First-principles data

With r2SCAN, we obtain for the (101) surface of MnAl (Pmma) (ending in Al over Mn and Al) an E$_{surf}$ of 1.8 J/m2.
With r2SCAN, we obtain for the (001) surface of Mn$_2$CoAl$_2$B$_2$ (No. 65) (terminated by half a layer of Mn$_2$Co over Al$_2$B$_2$) an E$_{surf}$ of 2.5 J/m2.
With r2SCAN+rVV10, we obtain for the (021) surface of CsAgBr2 (Cmcm) (ending in Br over Ag) an E$_{surf}$ of 0.4 J/m2.
With r2SCAN+U, we obtain for the (0001) surface of BaNi$_2$(AsO$_4$)$_2$ (No. 148) (terminated by half a layer of Ba over O) an E$_{surf}$ of 0.6 J/m2.
With r2SCAN, we obtain for the (001) surface of KNbF$_6$ (No. 132) (terminated by half a layer of K over 2 F) an E$_{surf}$ of 0.2 J/m2.
Calculations on the (120) surface of CuNi$_9$O$_{10}$ (No. 2) (terminated by O over CuNi$_9$O$_8$) with r2SCAN+U yield an E$_{surf}$ of 1.0 J/m2.
With r2SCAN+rVV10, we obtain for the (10$\bar{1}$) surface of Ba$_2$ZnSbP (No. 11) (terminated by Sb over Ba) an E$_{surf}$ of 0.5 J/m2.
Calculations on the (10$\bar{1}$4) surface of SiB$_6$ (No. 166) (terminated by B over 2 B) with r2SCAN yield an E$_{surf}$ of 1.6 J/m2.